First-principles data

Crystal; Space group; System; Functional; Remark; Defect formation enthalpy ΔH_f [eV]
ZrPtSSe3; Pm; neutral S-on-Pt antisite, 24-atom cell, chemical potentials of the pure elements; r2SCAN+D3(BJ); -; 2.50
Hf4MoC3N2; R-3m; neutral Hf vacancy (site 1 of 2), 30-atom cell, chemical potentials of the pure elements; r2SCAN+D3(BJ)-ATM+SOC; doubtful: it includes the strain energy of another functional's geometry; 5.34
PdIn2; I4/mcm; neutral In vacancy, supercell size: 24 atoms, chemical potential limit: In-rich; MS1; doubtful: it includes the strain energy of another functional's geometry; 1.20
NiRe2O8; P-3m1; neutral Ni-on-Re antisite, 33-atom cell, from the pure elements; hybrid DFT (HSE06); doubtful: it includes the strain energy of another functional's geometry; 10.84
NbVI6; P-31m; neutral Cu interstitial defect, 24-atom cell, chemical potentials of the pure elements; rVV10; doubtful; 0.96
KTiS2; R3m; neutral S vacancy (site 2 of 2), 28-atom cell, chemical potentials of the pure elements; DFT (r2SCAN); -; 3.81
SnGe15; Amm2; neutral Ge vacancy (site 1 of 11), 32-atom cell, Sn-rich; PET-OMAD-S (machine-learned potential); -; 2.00
Ta3Ni2; I4/mmm; neutral Ta vacancy (13-fold site), 25-atom cell, Ta-rich; PET-OMat-S (machine-learned potential); -; 3.25
Ge4Si11C; Pm; neutral Si vacancy (site 3 of 11), 32-atom cell, chemical potentials of the pure elements; optB86b-vdW; doubtful: it includes the strain energy of another functional's geometry; 2.79
Zr3SnTe8; P63mc; neutral Sn-on-Te antisite (site 4 of 4), 24-atom cell, chemical potentials of the pure elements; hybrid DFT (HSE06); doubtful: it includes the strain energy of another functional's geometry; 1.09
Rb3Mn2Br7; I4/mmm; neutral Rb vacancy (12-fold site), 24-atom cell, chemical potentials of the pure elements; PET-OMat-S (machine-learned potential); not the ground state; 3.37
HfTiGe; P4/nmm; neutral Ge vacancy, 24-atom cell, from the pure elements; DFT (PBEsol); -; 4.24
Al2NP; Pmn21; neutral P-on-Al antisite (4-fold site), 32-atom cell, chemical potentials of the pure elements; DFT (r2SCAN); -; 2.23
Ca2InBi5; I4/mmm; neutral Ca-on-Bi antisite (next to 6 Bi, 4 Ca and 2 In), 32-atom cell, from the pure elements; AM05; doubtful: it includes the strain energy of another functional's geometry; -0.58
Mg2ScCu; P4mm; neutral Cu-on-Mg antisite (12-fold site), 32-atom cell, chemical potentials of the pure elements; OFR2; doubtful: it includes the strain energy of another functional's geometry; 0.48
Zr5Pb3Se; P63/mcm; neutral Zr-on-Pb antisite, 36-atom cell, chemical potentials of the pure elements; DFT (r2SCAN); -; 1.73
NaAg2SbBr6; R3; neutral Na-on-Ag antisite (site 2 of 2), 30-atom cell, from the pure elements; r2SCAN+D3(BJ); -; -2.77
Fe4CoPd2Ni; P4/mmm; neutral Ni vacancy, 32-atom cell, from the pure elements; DFT (r2SCAN); -; 1.80
MgYPt2; Fm-3m; neutral Pt vacancy, 32-atom cell, chemical potentials of the pure elements; BEEF-vdW; doubtful: it includes the strain energy of another functional's geometry; 1.55
CaYPt2; P4/mmm; neutral Pt-on-Ca antisite, 32-atom cell, chemical potentials of the pure elements; BEEF-vdW; doubtful: it includes the strain energy of another functional's geometry; 1.21
ordered Ba0.5Sr0.5Te; R-3m; neutral Te vacancy, 28-atom cell, chemical potentials of the pure elements; DFT (PBEsol); doubtful; 3.87
Ti4AgAl5; P4/mmm; neutral Al vacancy (site 1 of 3), 40-atom cell, from the pure elements; hybrid DFT (HSE06); doubtful: it includes the strain energy of another functional's geometry; 3.17
Ag5Al4; I4/mmm; neutral Al vacancy, supercell size: 27 atoms, chemical potential limit: Al-rich; SG4; doubtful: it includes the strain energy of another functional's geometry; 0.50
SnGeSi; I-4m2; neutral Ge vacancy, 30-atom cell, chemical potentials of the pure elements; rSCAN; doubtful: it includes the strain energy of another functional's geometry; 2.43
Rh2PdZn3; P4/mmm; neutral Zn vacancy (8-fold site), 24-atom cell, from the pure elements; DFT (PBEsol); -; 3.06
Mo3Cr; Pm-3n; neutral Cr vacancy, supercell size: 32 atoms, chemical potential limit: Mo-rich; DFT (r2SCAN); -; 3.37
Y3Sc2InN6; P2/m; neutral Sc-on-Y antisite (site 1 of 2), 24-atom cell, chemical potentials of the pure elements; BEEF-vdW; -; -0.27
SnZnSeTe; -; neutral Se vacancy in a sheet, 36-atom cell, chemical potentials of the pure elements; SOGGA; doubtful: it includes the strain energy of another functional's geometry; 2.83
HfZr4Ag; P4/mmm; neutral Hf vacancy, 24-atom cell, from the pure elements; TM; doubtful: it includes the strain energy of another functional's geometry; 2.64
Y2CuZnAs2O2; P-4m2; neutral As vacancy, 32-atom cell, chemical potentials of the pure elements; DFT (r2SCAN); -; 1.59
CsLaCdTe3; Cmcm; neutral La-on-Cd antisite, 36-atom cell, chemical potentials of the pure elements; AM05; doubtful: it includes the strain energy of another functional's geometry; -0.51
CaZr3N4; P63/mmc; neutral Zr vacancy (site 2 of 2), 48-atom cell, from the pure elements; r2SCAN+SOC; doubtful: it includes the strain energy of another functional's geometry; 4.46